{"compound": "Nb₄Cu₃", "space_group": "P6/mmm", "method": "PBEsol", "bulk modulus B0 [GPa]": 188}
{"compound": "Be2CuScTe4", "space_group": "I-42m", "method": "PBEsol", "bulk modulus B0 [GPa]": 54}
{"compound": "Ta₃Zr₂CN₄", "space_group": "P3m1", "method": "r2SCAN", "bulk modulus B0 [GPa]": 288}
{"compound": "In₅GaAs₄Sb₂", "space_group": "P3m1", "method": "PET-OMAD-S (machine-learned potential)", "bulk modulus B0 [GPa]": 49}
{"compound": "Zr₂Pd₂InP", "space_group": "I4̄2d", "method": "PBEsol", "bulk modulus B0 [GPa]": 138}
{"compound": "YHBrI", "space_group": "P3̄m1", "method": "rev-vdW-DF2", "bulk modulus B0 [GPa]": 28}
{"compound": "Ta5Ag", "space_group": "C2/m", "method": "EAM (force field)", "remark": "doubtful: it relaxed to a cell whose proportions differ from the given one's by over 8%", "bulk modulus B0 [GPa]": 164}
{"compound": "As₂Ir₂O₇", "space_group": "Fd3̄m", "method": "MACE-MPA-0 (machine-learned potential)", "bulk modulus B0 [GPa]": 173}
{"compound": "Fe2Pt3Ni2", "space_group": "R3m", "method": "MACE-MPA-0 (machine-learned potential)", "bulk modulus B0 [GPa]": 211}
{"compound": "Y₄Ag₃In", "space_group": "P4/mmm", "method": "PET-MAD-S 1.6 (machine-learned potential)", "bulk modulus B0 [GPa]": 63}
{"compound": "CdSnTe2", "space_group": "P4/mmm", "system": "on the lattice of PbSnTe2", "method": "r2SCAN", "bulk modulus B0 [GPa]": 27}
{"compound": "LiVPtZn", "space_group": "F4̄3m", "method": "PBEsol", "bulk modulus B0 [GPa]": 158}
{"compound": "MnCoF₆", "space_group": "R3̄", "method": "MACE-MPA-0 (machine-learned potential)", "remark": "not the ground state", "bulk modulus B0 [GPa]": 37}
{"compound": "Cs₂PdH₆", "space_group": "Fm3̄m", "system": "using the Rb₂PdH₆ cell parameters", "method": "LDA", "bulk modulus B0 [GPa]": 31}
{"compound": "Mg₂PbCl₆", "space_group": "P3̄1m", "method": "r2SCAN", "bulk modulus B0 [GPa]": 39}
{"compound": "V₄MoGe₃", "space_group": "I4/mcm", "method": "PBEsol", "bulk modulus B0 [GPa]": 199}
{"compound": "TaRu4Al3", "space_group": "P4/mmm", "method": "HSE06", "bulk modulus B0 [GPa]": 245}
{"compound": "Zr8FeCoZn2", "space_group": "I4/mmm", "method": "PET-OMat-S (machine-learned potential)", "bulk modulus B0 [GPa]": 101}
{"compound": "SnNi₃S₄", "space_group": "P4̄3m", "method": "vdW-DF-C09", "bulk modulus B0 [GPa]": 71}
{"compound": "Ba₄CuAgSi₆", "space_group": "Fmm2", "method": "PBEsol", "bulk modulus B0 [GPa]": 58}
{"compound": "Ta₂Cd", "space_group": "Fmmm", "method": "SG4", "bulk modulus B0 [GPa]": 158}
{"compound": "Co₃Ni₅", "space_group": "I4̄m2", "system": "using the Rh₃Ni₅ cell parameters", "method": "MACE-MPA-0 (machine-learned potential)", "bulk modulus B0 [GPa]": 113}
{"compound": "BeZn2Se2Te", "space_group": "P3m1", "method": "PBEsol", "bulk modulus B0 [GPa]": 64}
{"compound": "Au₂Sn₃", "space_group": "P6₃/mmc", "method": "PET-OMat-S (machine-learned potential)", "bulk modulus B0 [GPa]": 64}
{"compound": "AlSe₂", "space_group": "P1", "method": "PBEsol", "remark": "doubtful: this method may have relaxed the cell to another structure than the given one", "bulk modulus B0 [GPa]": 28}
{"compound": "In₄Ga₂P₅As", "space_group": "P3m1", "method": "GFN1-xTB (tight binding)", "bulk modulus B0 [GPa]": 67}
{"compound": "Cs₂K₂ZnBi₂", "space_group": "R3̄m", "method": "PBEsol", "bulk modulus B0 [GPa]": 11}
{"compound": "In4GaAs5", "space_group": "I-4", "method": "r2SCAN", "bulk modulus B0 [GPa]": 60}
{"compound": "hcp Sn", "space_group": "P6₃/mmc", "experiment": "Sn (I41/amd): bulk modulus = 52.3 GPa", "method": "PBEsol", "bulk modulus B0 [GPa]": 56}
{"compound": "ordered NbBr₃.₅Cl₀.₅", "space_group": "Cm", "method": "rVV10", "bulk modulus B0 [GPa]": 20}
{"compound": "LuFe₂CoC", "space_group": "P4/mmm", "system": "using the ScFe₂CoC cell parameters", "method": "SevenNet-l3i5 (machine-learned potential)", "bulk modulus B0 [GPa]": 222}
{"compound": "Pt₂NiPdSe₈", "space_group": "P1̄", "method": "rVV10", "bulk modulus B0 [GPa]": 60}